{"compound": "H2Zn4AsPO10", "space_group": "P1", "method": "DFT (PBE)", "remark": "doubtful", "hole eff. mass (directional harmonic avg.) [mₑ]": 3.169}
{"compound": "1T-SnSe2", "space_group": "P-3m1", "system": "atomically thin sheet, 4 ML", "method": "PBE+D3(BJ)", "hole eff. mass (directional harmonic avg.) [mₑ]": 1.112}
{"compound": "BiSbI6", "space_group": "R3", "system": "atomically thin sheet, 1 ML", "method": "PBE+D3", "hole eff. mass (directional harmonic avg.) [mₑ]": 1.620}
{"compound": "Al3P2As", "space_group": "P3m1", "method": "r2SCAN+D3(BJ)", "hole eff. mass (directional harmonic avg.) [mₑ]": 0.335}
{"compound": "Na2AgAl3O6", "space_group": "C2/m", "method": "DFT (PBEsol)", "hole eff. mass (directional harmonic avg.) [mₑ]": 1.064, "G_VRH [GPa]": 70.37, "Young's modulus (Voigt–Reuss–Hill average) [GPa]": 182.0, "Γ-point frequency of the computational cell's topmost phonon branch [cm^-1]": 622.2}
{"compound": "HgZnSnSe2S2", "space_group": "C2", "method": "DFT (PBEsol)", "hole eff. mass (directional harmonic avg.) [mₑ]": 0.253, "energy of mixing ΔE_mix (reference states: HgZnSnS4 and HgZnSnSe4, both in space group I-4) [meV per atom]": 1.065}
{"compound": "ordered In0.5Ga0.5Se0.5Te0.5", "space_group": "R3m", "method": "r2SCAN+D3(BJ)", "hole eff. mass (directional harmonic avg.) [mₑ]": 0.231}
{"compound": "ordered SnS1.5Se0.5", "space_group": "Pm", "system": "atomically thin sheet, 2 ML", "method": "PBE+D3(BJ)", "hole eff. mass (directional harmonic avg.) [mₑ]": 0.468}